First-principles data

Ba$_{6}$Po$_{5}$Se [C2/m] / r2SCAN+rVV10 / ΔE$_{hull}$ 16 meV per atom / cohesive energy per atom 4.29 eV atom⁻¹ / theoretical density 6.13 g/cc / formation energy E$_{f}$ calculated with spin–orbit coupling (SOC) -1.855 eV atom⁻¹
Ca$_{12}$Zn$_{6}$Ga [Im-3] / DFT-r2SCAN / average Bader volume per Ca atom 18.8 Å3 / average Bader volume per Zn atom 45.1 Å3 / average Bader volume per Ga atom 67.1 Å3
ScTi$_{2}$B$_{6}$ [P6/mmm] / DFT-r2SCAN / reflectivity at 450 nm 48 % / reflectivity at 550 nm 53 % / reflectivity at 633 nm 49 % / reflectivity at 650 nm 49 %
Pt$_{3}$Ge$_{2}$ [Cmcm] / DFT-r2SCAN / Pt 5d electron count per atom (filled states) 9.0 / occupied Pt 5d band center relative to the Fermi level -3.82 eV / Ge 4s electron count per atom (filled states) 1.5 / occupied Ge 4s band center relative to the Fermi level -9.56 eV / Ge 4p electron count per atom (filled states) 2.7 / occupied Ge 4p band center relative to the Fermi level -4.74 eV
Pd$_{8}$Ga [I4/mmm] / DFT-r2SCAN / ratio of absorption cross-section to particle volume for a small sphere suspended in water at wavelengths of 400 to 700 nm 18 μm²/μm³ / ratio of absorption cross-section to particle volume for a small sphere suspended in water at wavelengths of 700 to 1350 nm 3.9 μm²/μm³
Cs$_{6}$Br$_{2}$Cl$_{3}$F [C2/m] / r2SCAN+rVV10 shifted to the HSE06 gap / direct absorption onset at α = 1 μm⁻¹ 5.86 eV / theoretical absorption threshold measured from the band-gap energy 0.06 eV / direct absorption onset at α = 10 μm⁻¹ 6.44 eV / linear absorption coefficient (direct transitions, 589 nm) 0.00 per μm / η$_{max}$ of an ideal 0.5 μm thick solar cell (direct transitions only) 0.0 %
CaIr6Ga12 [R-3m] / DFT-r2SCAN / real part of the relative permittivity at 633 nm 5.3 / imaginary part of the relative permittivity at 633 nm 18
C$_{9}$H$_{13}$N$_{5}$O$_{6}$ [P-1] / DFT-HSE06 / theoretical electronic band gap 3.04 eV
SrAu2SnGe [P4/nmm] / DFT-r2SCAN / cell volume per atom 23.2 Å³/atom
RbNaAgF$_{6}$ [C2] / DFT-r2SCAN / VB1–VB2 splitting in the spin channel of the VBM 1.16 eV / absolute energy difference between the majority- and minority-spin VBMs 1.01 eV
KTh$_{2}$V$_{3}$O$_{12}$ [C2/c] / DFT-r2SCAN / electron density-of-states effective mass 12 m_e / effective conduction band density of states (300 K) 9.8e+20 per cm³ / gap to the next-higher conduction band 0.00 eV / hole mass 4.9 m_e / m$_{h}$* (DOS) 6.8 m_e / effective DOS N$_{v}$ (T = 300 K) 4.5e+20 per cm³
Sc$_{2}$HfPd$_{3}$Ge$_{3}$ [Amm2] / DFT-r2SCAN / incompressibility 142 GPa
RbV2AsO8 [P-3] / DFT-r2SCAN / formation enthalpy -2.15 eV atom⁻¹
Cu2CdCl4 [P-42m] / r2SCAN shifted to the HSE06 gap / n$_{o}$(589 nm) 1.95 / refractive index n in the crystallographic c direction at λ = 589 nm 1.96
CaAu2In3 [Pmc21] / DFT-r2SCAN / ħω_p (intraband, unscreened) 4.33 eV / lowest principal unscreened plasma frequency 3.01 eV / lowest plasmon excitation energy 11.14 eV / −ε′/ε″ (633 nm) 0.80 / solar absorptance α$_{s}$ (opaque) 27 % / daylight transmittance of a 10 nm film 20 %
Zr$_{2}$CSe [R-3m] / DFT-r2SCAN / ħω_p (intraband, unscreened) 2.54 eV / lowest principal unscreened plasma frequency 0.94 eV / lowest plasmon excitation energy 19.65 eV / solar absorptance α$_{s}$ (opaque) 50 % / daylight transmittance of a 10 nm film 47 % / bandwidth of hyperbolic dispersion 0.40 eV
Mn(HF$_{2}$)F$_{3}$ [C2/c] / r2SCAN+U+rVV10 / magnetic polarization J 0.46 T
MnFeSiO$_{4}$ [Pnma] / r2SCAN+U / conduction-band effective mass 0.47 m_e
Sr$_{2}$RhCu$_{3}$ [Fmmm] / DFT-r2SCAN / reflectivity at 450 nm 52 % / reflectivity at 550 nm 46 % / reflectivity at 633 nm 46 % / reflectivity at 650 nm 47 %
Sc$_{4}$AuS$_{2}$ [Cmcm] / DFT-r2SCAN / theoretical energy gap including spin-orbit interaction 0.00 eV
VMoO$_{5}$ [P4/n] / r2SCAN+U+rVV10 shifted to the HSE06 gap / refractive index in the long-wavelength limit 2.20 / clamped-ion dielectric permittivity ε(∞) 4.86 / n at 589 nm 2.29 / static electronic birefringence 0.075 / optical anisotropy Δn (589 nm) 0.061 / Abbe no. 17
BaPdAl9 [P63/mmc] / DFT-r2SCAN / Ba-site V$_{zz}$ -1.42 ×10²¹ V/m² / electric field gradient asymmetry η at the barium nucleus 0.00 / magnitude of C$_{Q}$(Ba) 8.09 MHz / position of the highest-frequency peak in the barium NQR spectrum 4.05 MHz / Pd-site V$_{zz}$ -0.46 ×10²¹ V/m² / electric field gradient asymmetry η at the palladium nucleus 0.00
La$_{2}$Rh$_{3}$CuAl$_{4}$ [P-4m2] / DFT-r2SCAN / bandwidth of hyperbolic dispersion 0.00 eV / interband ε$_{2}$ averaged over 800–2500 nm 39
SrNb$_{6}$O$_{16}$ [Amm2] / DFT-r2SCAN / Sr-site V$_{zz}$ 8.11 ×10²¹ V/m² / electric field gradient asymmetry η at the strontium nucleus 0.37 / magnitude of C$_{Q}$(Sr) 59.8 MHz / position of the highest-frequency peak in the strontium NQR spectrum 9.86 MHz